| compound | space group | system | functional | result | lab value |
|---|---|---|---|---|---|
| MgBe3Te4 | Pm, monoclinic | temperature: 300, carriers: holes, doping: 19 | AMSET in r2SCAN with spin-orbit coupling | p-type carrier mobility at 300 K computed with AMSET 168 cm²/Vs; Seebeck coefficient calculated with AMSET at 300 K and a hole concentration of 10¹⁹ cm⁻³ 233 uV/K; AMSET-calculated p-type power factor maximized over carrier concentration at 300 K 15.1 μW/(cm K²) | - |
| NbCoSn half-Heusler | - | temperature: 300, bands: hse06, carriers: holes, doping: 19 | AMSET without the carriers' screening of phonons (r2SCAN's bands fitted to HSE06's, with spin-orbit coupling) | p-type carrier mobility at 300 K computed with AMSET 96 cm²/Vs; μh (AMSET, 300 K, second-best axis) 96 cm²/Vs; POP share of the total hole scattering rate at 300 K (pure crystal) 77 %; 1/τ_POP (holes, pure crystal, 300 K) 16.3 per ps; hole drift mobility μ computed using AMSET at a carrier density of 10¹⁹ cm⁻³ and 300 K 70 cm²/Vs; AMSET electrical conductivity at 300 K for a hole concentration of 10¹⁹ cm⁻³ 112 S/cm | - |
| LuCoTe | F-43m | temperature: 300, bands: hse06, carriers: holes, doping: 19 | AMSET without the carriers' screening of phonons (r2SCAN's bands fitted to HSE06's, with spin-orbit coupling) | p-type carrier mobility at 300 K computed with AMSET 224 cm²/Vs; μh (AMSET, 300 K, second-best axis) 224 cm²/Vs; POP share of the total hole scattering rate at 300 K (pure crystal) 94 %; 1/τ_POP (holes, pure crystal, 300 K) 19.7 per ps; hole drift mobility μ computed using AMSET at a carrier density of 10¹⁹ cm⁻³ and 300 K 138 cm²/Vs; AMSET electrical conductivity at 300 K for a hole concentration of 10¹⁹ cm⁻³ 222 S/cm | - |
| AgScSe2 | Fd-3m | temperature: 300, bands: hse06, carriers: holes, doping: 19 | AMSET without the carriers' screening of phonons (r2SCAN's bands fitted to HSE06's, with spin-orbit coupling) | p-type carrier mobility at 300 K computed with AMSET 32 cm²/Vs; μh (AMSET, 300 K, second-best axis) 32 cm²/Vs; POP share of the total hole scattering rate at 300 K (pure crystal) 97 %; 1/τ_POP (holes, pure crystal, 300 K) 98.8 per ps; hole drift mobility μ computed using AMSET at a carrier density of 10¹⁹ cm⁻³ and 300 K 28 cm²/Vs; AMSET electrical conductivity at 300 K for a hole concentration of 10¹⁹ cm⁻³ 45 S/cm | - |
| Pb4S7 | C2 | temperature: 300, bands: hse06, carriers: holes, doping: 19 | AMSET (r2SCAN's bands fitted to HSE06's, with spin-orbit coupling) | p-type carrier mobility at 300 K computed with AMSET 43 cm²/Vs; μh (AMSET, 300 K, second-best axis) 54 cm²/Vs; POP share of the total hole scattering rate at 300 K (pure crystal) 96 %; 1/τ_POP (holes, pure crystal, 300 K) 102.0 per ps; hole drift mobility μ computed using AMSET at a carrier density of 10¹⁹ cm⁻³ and 300 K 76 cm²/Vs; AMSET electrical conductivity at 300 K for a hole concentration of 10¹⁹ cm⁻³ 122 S/cm | - |
| SnGeO3 | R-3 | temperature: 300, carriers: holes, doping: 19 | AMSET in r2SCAN with spin-orbit coupling | p-type carrier mobility at 300 K computed with AMSET 86 cm²/Vs; Seebeck coefficient calculated with AMSET at 300 K and a hole concentration of 10¹⁹ cm⁻³ 189 uV/K | - |
| CdAs2 | P4_12_12, tetragonal | temperature: 300, bands: hse06, carriers: holes, doping: 19 | AMSET without the carriers' screening of phonons (r2SCAN's bands fitted to HSE06's, with spin-orbit coupling) | p-type carrier mobility at 300 K computed with AMSET 68 cm²/Vs; μh (AMSET, 300 K, second-best axis) 50 cm²/Vs; POP share of the total hole scattering rate at 300 K (pure crystal) 91 %; 1/τ_POP (holes, pure crystal, 300 K) 31.5 per ps; hole drift mobility μ computed using AMSET at a carrier density of 10¹⁹ cm⁻³ and 300 K 41 cm²/Vs; AMSET electrical conductivity at 300 K for a hole concentration of 10¹⁹ cm⁻³ 66 S/cm | CdAs2 (I4122): hole mobility = 100 cm²/(V s) (300 K) |